## amorphous C0.6H0.4 (1.812 g/cm3)
r2SCAN+rVV10 results
remark: a learned potential made the glass
harmonic specific heat at 500 K: 1.66 J/g·K
harmonic specific heat at 600 K: 1.91 J/g·K

## amorphous O60Ga40, gadolinium-on-gallium substitution, ⟨…⟩ over sites
HSE06 results
remark: this method missed its lab check; a learned potential made the glass; only 1 of 6 sites gave a value
vertical transition level (0 → +1) relative to the valence band maximum: -0.19 eV
E_c − E_vert(0→+1): 3.90 eV

## amorphous Si20Te67.2Se12.8 (at.%)
r2SCAN+D3 results
remark: a learned potential made the glass
per-atom formation energy: -0.012 eV atom⁻¹

## amorphous Ge40As22Se38 (at.%)
r2SCAN+rVV10 results
remark: a learned potential made the glass
harmonic specific heat at 100 K: 0.223 J/g·K
harmonic specific heat at 150 K: 0.271 J/g·K
harmonic specific heat at 200 K: 0.294 J/g·K
harmonic specific heat at 250 K: 0.306 J/g·K
harmonic specific heat at room temperature: 0.313 J/g·K
harmonic specific heat at 400 K: 0.320 J/g·K

## amorphous Zr0.54Hf0.38Ba0.08O0.77N0.77
r2SCAN+rVV10 results
remark: a learned potential made the glass; this method failed its lab check; its conductivities tend to be low
thermal conductivity at room temperature from Allen-Feldman theory: 0.800 W m⁻¹ K⁻¹
thermal diffusivity (300 K): 0.347 mm²/s

## amorphous HfO2–Nb2O5–TiO2 (64.4 mol% HfO2, 13 mol% Nb2O5, 22.6 mol% TiO2)
r2SCAN+rVV10 results
remark: a learned potential made the glass
glass-limit thermal conductivity at room temperature from Cahill's formula: 0.94 W m⁻¹ K⁻¹
Cahill minimum lattice thermal conductivity κ_min at high temperature: 1.0 W m⁻¹ K⁻¹
speed of sound (longitudinal): 4.90 km/s
transverse acoustic velocity: 2.58 km/s

## amorphous Ge41As25Se34 (at.%)
r2SCAN+rVV10 results
remark: a learned potential made the glass
mass per unit volume: 4.856 g/cc
Young modulus: 36.081 GPa
average number of nearest neighbors per atom: 3.077
bond length averaged over all bonds: 2.469 Å
energy of formation ΔE_f: -0.041 eV atom⁻¹

## amorphous Si57Al36Ca7 oxide
r2SCAN with HSE06's shift results
remark: a learned potential made the glass
computed optical gap E_opt from Tauc extrapolation: 6.532 eV
RI at 633 nm: 1.538

## amorphous Ta2O5–La2O3 (79 mol% Ta2O5, 21 mol% La2O3)
r2SCAN+rVV10 results
remark: a learned potential made the glass
mass per unit volume: 7.441 g/cc
Young modulus: 86.737 GPa
mean cationic coordination number ⟨CN⟩: 6.072
bond length averaged over all bonds: 2.108 Å
energy of formation ΔE_f: -3.195 eV atom⁻¹

## amorphous Co68Nb18Fe14 (at.%)
r²SCAN results
remark: a learned potential made the glass; some cells are partly ordered; this method failed its lab check
κ_ph at room temperature: 0.90 W m⁻¹ K⁻¹

## amorphous SnO2–ZnO–Al2O3 (62.2 mol% SnO2, 34.2 mol% ZnO, 3.6 mol% Al2O3)
r2SCAN+rVV10 results
remark: a learned potential made the glass; this method failed its lab check; its conductivities tend to be low
k_AF (T = 600 K): 0.943 W m⁻¹ K⁻¹

## amorphous Ge14Sb20Se50S16 (at.%)
r2SCAN+rVV10 results
remark: a learned potential made the glass
average Z*(Ge): 2.58 e
average Z*(S): -1.74 e
average Z*(Sb): 2.77 e
average Z*(Se): -1.31 e